Computed values

Formula	Case	Functional	Remark	Binding energy offset of the nickel 2p3/2 photoemission peak from the substrate's own peak [eV]	Ni 2p3/2 initial-state shift vs. the substrate line [eV]	Screening component of the substrate-referenced nickel 2p3/2 binding-energy shift [eV]
bare (010) surface of NiSi (space group Pnma, b < a and b < c)	surface Ni atom (bonded to 4 Si, and to C of the adsorbate; level with the adsorbate-free surface's top heavy atom) beside reacted acetic acid (split into C2H3O (on Ni and Si) and OH (on Si)), coverage 0.89 per nm²	r²SCAN ΔSCF on r²SCAN+rVV10 geometries	its lab check passed, but had no case like this; the thin slab distorts; the surface is metastable, as it has a lower form; other products may be lower	-0.78	-0.80	0.02